## ScAlCO (R-3m)
r2SCAN+rVV10 results
crystallographic density Dx: 3.59 g/cm³
energy above the convex hull of competing phases: 15 meV atom⁻¹
cohesion energy: 6.58 eV atom⁻¹

## Y4CN (Imma)
r2SCAN+rVV10 results
crystallographic density Dx: 4.87 g/cm³
energy above the convex hull of competing phases: 41 meV atom⁻¹
cohesion energy: 5.83 eV atom⁻¹
D(EF): 0.58 per eV per atom

## Mg3In5 (Cmmm)
r²SCAN results
crystallographic density Dx: 5.72 g/cm³
energy above the convex hull of competing phases: 13 meV atom⁻¹
cohesion energy: 2.24 eV atom⁻¹
D(EF): 0.38 per eV per atom

## Fe4Co8GaSi3 (R-3m)
r²SCAN results
crystallographic density Dx: 7.96 g/cm³
energy above the convex hull of competing phases: -3 meV atom⁻¹
cohesion energy: 4.97 eV atom⁻¹
D(EF): 0.15 per eV per atom

## Zn8NiTa15N32 (C2)
r²SCAN results
crystallographic density Dx: 9.43 g/cm³
energy above the convex hull of competing phases: 85 meV atom⁻¹
cohesion energy: 6.04 eV atom⁻¹
D(EF): 0.20 per eV per atom

## Ge15RuTe8Se8 (P1)
r²SCAN results
crystallographic density Dx: 5.84 g/cm³
energy above the convex hull of competing phases: 119 meV atom⁻¹
cohesion energy: 3.28 eV atom⁻¹

## LiTbS2 (R-3m)
r²SCAN results
crystallographic density Dx: 4.63 g/cm³
energy above the convex hull of competing phases: -45 meV atom⁻¹

## Ag8OsV7F48 (R-3)
r²SCAN results
crystallographic density Dx: 4.29 g/cm³
energy above the convex hull of competing phases: 0 meV atom⁻¹
cohesion energy: 4.13 eV atom⁻¹